ωB97M-V//ωB97X-D3(BJ) run on gaseous AlCl(SMe)⁺, cation of: chloro(methanethiolato)aluminium finished: multiplicity of the most stable spin state = 1
ωB97M-V//PBE0-D3(BJ) run on gaseous W(OEt)5 finished: multiplicity (2S + 1) of the ground state = 2
ωB97M-V//ωB97X-D3(BJ) run on gaseous BMe(PH3)⁺, rearranged, cation of: methyl(phosphine)boron (remark: a structure keeps a stray imaginary mode) finished: multiplicity of the most stable spin state = 2
ωB97M-V//ωB97X-D3(BJ) run on gaseous W(CO)5(PH3)⁻, anion of: pentacarbonyl(phosphine)tungsten (remark: the ion is at best metastable) finished: multiplicity of the most stable spin state = 2
ωB97M-V//ωB97X-D3(BJ) run on gaseous FeCpMe(CO)⁻, anion of: carbonyl(cyclopentadienyl)(methyl)iron finished: multiplicity of the most stable spin state = 2
ωB97M-V//PBE0-D3(BJ) run on gaseous ReCp(CO)2(NH3) finished: multiplicity (2S + 1) of the ground state = 1
ωB97M-V//ωB97X-D3(BJ) run on gaseous ZrHF⁻, anion of: fluorohydridozirconium finished: multiplicity of the most stable spin state = 2
ωB97M-V//ωB97X-D3(BJ) run on gaseous Ru(NMe2)3, name: tris(dimethylamido)ruthenium finished: multiplicity of the most stable spin state = 2
ωB97M-V//ωB97X-D3(BJ) run on gaseous VI⁺, cation of: vanadium monoiodide finished: multiplicity of the most stable spin state = 4
ωB97M-V//PBE0-D3(BJ) run on gaseous Ru(EtCp)Et(CO)2 finished: multiplicity (2S + 1) of the ground state = 1
ωB97M-V//ωB97X-D3(BJ) run on gaseous IrHCl3⁻, anion of: trichlorohydridoiridium finished: multiplicity of the most stable spin state = 1
ωB97M-V//ωB97X-D3(BJ) run on gaseous RuH(PF3)⁻, anion of: hydrido(trifluorophosphine)ruthenium finished: multiplicity of the most stable spin state = 3
ωB97M-V//ωB97X-D3(BJ) run on gaseous NiCl2(py)⁺, cation of: dichloro(pyridine)nickel (remark: a ground state's spin is unsure; spin-contaminated) finished: multiplicity of the most stable spin state = 2
ωB97M-V//ωB97X-D3(BJ) run on gaseous Ir(C5Me5), name: (pentamethylcyclopentadienyl)iridium (remark: a ground state's spin is unsure) finished: multiplicity of the most stable spin state = 3
ωB97M-V//PBE0-D3(BJ) run on gaseous IrHBr2 finished: multiplicity (2S + 1) of the ground state = 3
ωB97M-V//ωB97X-D3(BJ) run on gaseous Fe(CO)2⁺, cation of: dicarbonyliron finished: multiplicity of the most stable spin state = 4
ωB97M-V//ωB97X-D3(BJ) run on gaseous PtBr2(CO)⁺, cation of: dibromo(carbonyl)platinum finished: multiplicity of the most stable spin state = 2
ωB97M-V//ωB97X-D3(BJ) run on gaseous RhCp(chd)⁻, rearranged, anion of: (1,3-cyclohexadiene)(cyclopentadienyl)rhodium (remark: the ion is at best metastable) finished: multiplicity of the most stable spin state = 2
ωB97M-V//PBE0-D3(BJ) run on gaseous Pt(allyl)2 finished: multiplicity (2S + 1) of the ground state = 1
ωB97M-V//ωB97X-D3(BJ) run on gaseous CoFCl2⁻, anion of: dichlorofluorocobalt finished: multiplicity of the most stable spin state = 4
ωB97M-V//ωB97X-D3(BJ) run on gaseous MoCl5(AsH3)⁺, in loosely held pieces, cation of: (arsine)pentachloromolybdenum finished: multiplicity of the most stable spin state = 3
ωB97M-V//ωB97X-D3(BJ) run on gaseous NbMe3, name: trimethylniobium finished: multiplicity of the most stable spin state = 3
ωB97M-V//ωB97X-D3(BJ) run on gaseous Si(NsBu2), name: (di-sec-butylamido)silicon finished: multiplicity of the most stable spin state = 2
ωB97M-V//ωB97X-D3(BJ) run on gaseous Al(allyl)2⁺, cation of: bis(allyl)aluminium finished: multiplicity of the most stable spin state = 1
ωB97M-V//ωB97X-D3(BJ) run on gaseous SiMe(vinyl), name: methyl(vinyl)silicon finished: multiplicity of the most stable spin state = 1
ωB97M-V//ωB97X-D3(BJ) run on gaseous Ni(MeCp)2, name: bis(methylcyclopentadienyl)nickel finished: multiplicity of the most stable spin state = 3
ωB97M-V//ωB97X-D3(BJ) run on gaseous MoCl2Br⁻, anion of: bromodichloromolybdenum finished: multiplicity of the most stable spin state = 5
ωB97M-V//ωB97X-D3(BJ) run on gaseous Mo(CO), name: carbonylmolybdenum finished: multiplicity of the most stable spin state = 5
ωB97M-V//ωB97X-D3(BJ) run on gaseous Ni(EtCp)F⁺, cation of: (ethylcyclopentadienyl)fluoronickel (remark: spin-contaminated) finished: multiplicity of the most stable spin state = 2
ωB97M-V//PBE0-D3(BJ) run on gaseous Mn(hfac)2, hfac: hexafluoroacetylacetonato finished: multiplicity (2S + 1) of the ground state = 6
ωB97M-V//ωB97X-D3(BJ) run on gaseous Te(tBu)⁻, anion of: (tert-butyl)tellurium finished: multiplicity of the most stable spin state = 1
ωB97M-V//PBE0-D3(BJ) run on gaseous MoH4 finished: multiplicity (2S + 1) of the ground state = 3